First-principles data

At the r2SCAN+rVV10//rev-vdW-DF2 level, cleavage of hydrogen from surface-bound CHNH2, with CHNH and H both staying adsorbed, on Mo3Si(110) terminated by silicon (remark: the same calculation in rev-vdW-DF2 missed its lab check) shows an Ea from the adsorbed reactant of 1.28 eV.
According to RPBE//rev-vdW-DF2, the reaction Ta((CH3)3CNH2)(NH2)* → Ta(NH2)* + (CH3)3CNH2* on N-terminated ε-TaN(10-11) has an Ea from the adsorbed reactant of 1.18 eV.
According to RPBE//rev-vdW-DF2, the surface reaction NH(ads) → H(ads) + N(ads) on Ru(10-11) has an Ea from the adsorbed reactant of 1.16 eV.
At the RPBE//rev-vdW-DF2 level, SiF3N(CH3)2* → N(CH3)2* + SiF3* on Si-terminated PtSi(011) (b < a < c) (remark: the reactant is unbound in this method, so this means little) shows an Ea from the adsorbed reactant of 0.48 eV.
At the RPBE//rev-vdW-DF2 level, cleavage of bromine from surface-bound AlH3Br, with AlH3 and Br both staying adsorbed, on Al3Ta(110) terminated by aluminum shows an Ea from the adsorbed reactant of 0.13 eV.
According to rev-vdW-DF2, the reaction CH2NH* → CH2N* + H* on Si-terminated Mo5Si3(110) (remark: this method missed its lab check) has an Ea from the adsorbed reactant of 1.49 eV and an Ea,app (from the gas-phase reactant) of -0.78 eV.
According to RPBE//rev-vdW-DF2, the reaction iPr-amd* → CH3CH(CH3)NCCH3* + CH3CH(CH3)N* on Si-terminated CoSi2(111) (iPr-amd: N,N'-diisopropylacetamidinate) has an Ea from the adsorbed reactant of 0.96 eV.
According to r2SCAN+rVV10//rev-vdW-DF2, the reaction SiCH3* → CH3* + Si* on Si-terminated NbSi2(10-12) (remark: the same calculation in rev-vdW-DF2 missed its lab check; the surface itself rearranges) has an Ea from the adsorbed reactant of 1.79 eV.